DFT results

When the aq. reaction producing CH₃COOH + SiH(GeH₃)₂(OSiH₃) from CH₃C(O)OOH + SiH(GeH₃)₂(SiH₃) (undissociated molecules at 1 mol/L in pure water, no explicit solvent) is calculated with PBE0-D3(BJ)/SMD//B3LYP-D4 (remark: checked against only a few measurements), the ΔG of reaction (25 °C) is -455.3 kJ/mol. When the aqueous reaction HF + Ge(OH)(GeH3)2(SiH3) → GeF(OH)(GeH3)2 + SiH4 (undissociated molecules at 1 mol/L in pure water, no explicit solvent) is calculated with PBE0-D3(BJ)/SMD//B3LYP-D4 (remark: checked against only a few measurements; the continuum hydrates HF too weakly), the ΔG of reaction (25 °C) is -43.5 kJ/mol. When the aq. reaction producing SiH₃(NH₂) + Si(OH)(NH₂)(OSiH₃)₂ from Si(NH₂)(OSiH₃)₂(NHSiH₃) + H₂O (undissociated molecules at 1 mol/L in pure water, no explicit solvent) is calculated with PBE0-D3(BJ)/SMD//B3LYP-D4 (remark: checked against only a few measurements), the ΔG of reaction (25 °C) is -29.7 kJ/mol. We ran ωB97M-V/SMD//B3LYP-D4 on the aqueous reaction HF + H8O7Si5 (SMILES O[Si]12O[SiH2]O[SiH](O[SiH2]O1)O[SiH2]O2) → H9FO7Si5 (SMILES O[SiH2]O[SiH]1O[SiH2]O[Si](O)(F)O[SiH2]O1) (undissociated molecules at 1 mol/L in pure water, no explicit solvent) (remark: checked against only a few measurements; the continuum hydrates HF too weakly) and found that its ΔG of reaction (25 °C) is -12.5 kJ/mol and its electronic reaction energy is -55.1 kJ/mol. When the aqueous reaction H3PO4 + Ti(OH)3(OTiF(OH)2) → TiF(OH)2(OP(O)(OH)2) + Ti(OH)4 (undissociated molecules at 1 mol/L in pure water, no explicit solvent) is calculated with LC-ωPBE-D3(BJ)/SMD//B3LYP-D4 (remark: checked against only a few measurements), the ΔG of reaction (25 °C) is -0.2 kJ/mol. We ran DLPNO-CCSD(T)/CBS//B3LYP-D4 plus ωB97M-V/SMD solvation on the aqueous reaction H3PO4 + Ta(O)(OH)2(OTa(O)(OH)2) → Ta(O)(OH)2(OP(O)(OH)2) + Ta(O)(OH)3 (undissociated molecules at 1 mol/L in pure water, no explicit solvent) (remark: checked against only a few measurements) and found that its ΔG of reaction (25 °C) is 5.4 kJ/mol. We ran ωB97M-V/SMD//B3LYP-D4 on the aqueous reaction H3PO4 + Si(OSiH3)3(OP(O)(OH)2) → Si(OSiH3)2(OP(O)(OH)2)2 + SiH3(OH) (undissociated molecules at 1 mol/L in pure water, no explicit solvent) (remark: checked against only a few measurements) and found that its ΔG of reaction (25 °C) is -2.9 kJ/mol and its electronic reaction energy is -11.9 kJ/mol. When the aqueous reaction H2O + H12Si6 (SMILES [SiH2]1[SiH2][SiH2][SiH2][SiH2][SiH2]1) → SiH2(OH)(SiH2SiH2SiH2SiH2SiH3) (undissociated molecules at 1 mol/L in pure water, no explicit solvent) is calculated with r²SCAN-D4/SMD//B3LYP-D4 (remark: checked against only a few measurements), the ΔG of reaction (25 °C) is -32.5 kJ/mol. We ran r²SCAN-D4/SMD//B3LYP-D4 on the reaction in water from reactants H₃PO₄ and Si(OH)₃(NHSiF₃) to products SiF₃(NH₂) and Si(OH)₃(OP(O)(OH)₂) (undissociated molecules at 1 mol/L in pure water, no explicit solvent) (remark: checked against only a few measurements) and found that its ΔG of reaction (25 °C) is -38.4 kJ/mol. When the aq. reaction producing SiH₂(OH)(SiH₃) + H₂ from H₂O + Si₂H₆ (undissociated molecules at 1 mol/L in pure water, no explicit solvent) is calculated with ωB97M-V/C-PCM//B3LYP-D4 (remark: checked against only a few measurements), the ΔG of reaction (25 °C) is -56.1 kJ/mol. When the solution reaction HCl + Sn(OH)₃(OIn(OH)₂(H₂O)) → InCl(OH)₂(H₂O) + Sn(OH)₄ (solvent: water) (undissociated molecules at 1 mol/L in pure water, no explicit solvent) is calculated with ωB97M-V/C-PCM//B3LYP-D4 (remark: checked against only a few measurements), the ΔG of reaction (25 °C) is -85.2 kJ/mol. We ran DLPNO-CCSD(T)/CBS//B3LYP-D4 plus ωB97M-V/SMD solvation on the aq. reaction producing PH₃ + InFCl₂(H₂O) from HF + InCl₂(PH₂)(H₂O) (undissociated molecules at 1 mol/L in pure water, no explicit solvent) (remark: checked against only a few measurements; the continuum hydrates HF too weakly) and found that its ΔG of reaction (25 °C) is -2.7 kJ/mol. We ran LC-ωPBE-D3(BJ)/SMD//B3LYP-D4 on the aqueous reaction H2O + Y(OH)2(OY(OH)2(H2O))(H2O) → Y(OH)3(H2O) + Y(OH)3(H2O) (undissociated molecules at 1 mol/L in pure water, no explicit solvent) (remark: checked against only a few measurements) and found that its ΔG of reaction (25 °C) is 46.8 kJ/mol. When the aq. reaction producing H₂O + Si(SiH₃)(OSiH₃)₃ from H₂O₂ + Si(SiH₃)₂(OSiH₃)₂ (undissociated molecules at 1 mol/L in pure water, no explicit solvent) is calculated with ωB97M-V/C-PCM//B3LYP-D4 (remark: checked against only a few measurements), the ΔG of reaction (25 °C) is -550.9 kJ/mol. When the aq. reaction producing SiF₃(GeH₃) + H₂ from HF + SiHF₂(GeH₃) (undissociated molecules at 1 mol/L in pure water, no explicit solvent) is calculated with ωB97M-V/SMD//B3LYP-D4 (remark: checked against only a few measurements; the continuum hydrates HF too weakly), the ΔG of reaction (25 °C) is -121.8 kJ/mol and the electronic reaction energy is -118.0 kJ/mol. We ran LC-ωPBE-D3(BJ)/SMD//B3LYP-D4 on the aqueous reaction Si(OH)2(CH3)(OSiH3) + H2O → Si(OH)3(CH3) + SiH3(OH) (undissociated molecules at 1 mol/L in pure water, no explicit solvent) (remark: checked against only a few measurements) and found that its ΔG of reaction (25 °C) is 6.6 kJ/mol. When the solution reaction HF + SiF₃(OSi(OSiH₃)₃) → SiF₄ + Si(OH)(OSiH₃)₃ (solvent: water) (undissociated molecules at 1 mol/L in pure water, no explicit solvent) is calculated with LC-ωPBE-D3(BJ)/SMD//B3LYP-D4 (remark: checked against only a few measurements; the continuum hydrates HF too weakly), the ΔG of reaction (25 °C) is -10.8 kJ/mol. We ran DLPNO-CCSD(T)/CBS//B3LYP-D4 plus ωB97M-V/SMD solvation on the aq. reaction producing Si(OOH)(SiH₃)₃ + H₂ from H₂O₂ + SiH(SiH₃)₃ (undissociated molecules at 1 mol/L in pure water, no explicit solvent) (remark: checked against only a few measurements) and found that its ΔG of reaction (25 °C) is -20.1 kJ/mol. We ran r²SCAN-D4/SMD//B3LYP-D4 on the aqueous reaction H2O2 + GeHF(GeH3)2 → H2O + GeF(OH)(GeH3)2 (undissociated molecules at 1 mol/L in pure water, no explicit solvent) (remark: checked against only a few measurements) and found that its ΔG of reaction (25 °C) is -373.7 kJ/mol. We ran ωB97M-V/SMD//B3LYP-D4 on NH₂OH + Ga(OH)₂(NHGa(OH)₂(H₂O))(H₂O) = Ga(OH)₂(ONH₂)(H₂O) + Ga(OH)₂(NH₂)(H₂O) (aqueous, left to right) (undissociated molecules at 1 mol/L in pure water, no explicit solvent) (remark: checked against only a few measurements) and found that its ΔG of reaction (25 °C) is -34.0 kJ/mol and its electronic reaction energy is -23.7 kJ/mol. We ran ωB97M-V/SMD//B3LYP-D4 on the aqueous reaction CH3C(O)OOH + H13FSi9 (SMILES F[Si]12[SiH2][SiH]3[SiH2][SiH]([SiH2][SiH]1[SiH2]3)[SiH2]2) → CH3COOH + H13FOSi9 (SMILES F[Si]12O[SiH]3[SiH2][SiH]([SiH2][SiH]([SiH2]3)[SiH2]1)[SiH2]2) (undissociated molecules at 1 mol/L in pure water, no explicit solvent) (remark: checked against only a few measurements) and found that its ΔG of reaction (25 °C) is -509.9 kJ/mol and its electronic reaction energy is -517.6 kJ/mol. When the aq. reaction producing GeF₄ + SnH₄ from HF + GeF₃(SnH₃) (undissociated molecules at 1 mol/L in pure water, no explicit solvent) is calculated with DLPNO-CCSD(T)/CBS//B3LYP-D4 plus ωB97M-V/SMD solvation (remark: checked against only a few measurements; the continuum hydrates HF too weakly), the ΔG of reaction (25 °C) is 56.0 kJ/mol. We ran DLPNO-CCSD(T)/CBS//B3LYP-D4 plus ωB97M-V/SMD solvation on the aq. reaction producing Si(OH)(CH₃)(OSiH₃)₂ + SiH₃(OH) from Si(CH₃)(OSiH₃)₃ + H₂O (undissociated molecules at 1 mol/L in pure water, no explicit solvent) (remark: checked against only a few measurements) and found that its ΔG of reaction (25 °C) is 7.1 kJ/mol. When CH₃COOH + Ge(OH)₃(OSiH₃) = Ge(OH)₃(OC(O)(CH₃)) + SiH₃(OH) (aqueous, forward reaction) (undissociated molecules at 1 mol/L in pure water, no explicit solvent) is calculated with LC-ωPBE-D3(BJ)/SMD//B3LYP-D4 (remark: checked against only a few measurements), the ΔG of reaction (25 °C) is 15.0 kJ/mol.